First-principles data

Compound, Symmetry, Case, Method, Remark, Result
cubic Ba₂CaRuO₆, Fm3̄m, "(110) face, 8.8-Å-thick slab", vdW-DF2, not the ground state, electronic DOS in a window of about ±0.2 eV centered on the Fermi energy 0.209 states/eV per atom; degree of spin polarisation around E_F 93.07 %; highest spin moment of any atom 1.768 μ_B
La2Zn3Al6, P-62m, "(10-10) surface, 6.7 Å film", mBEEF, -, electronic DOS in a window of about ±0.2 eV centered on the Fermi energy 0.631 states/eV per atom
hexagonal Rh₂Sn₃, P6₃/mmc, "(112̄0) face, 8.3-Å-thick slab", r2SCAN+D3(BJ)-ATM, -, electronic DOS in a window of about ±0.2 eV centered on the Fermi energy 0.550 states/eV per atom
tetragonal IrRh₂, I4₁/amd, "(001) face, 11.4-Å-thick slab", PBEsol, -, electronic DOS in a window of about ±0.2 eV centered on the Fermi energy 1.277 states/eV per atom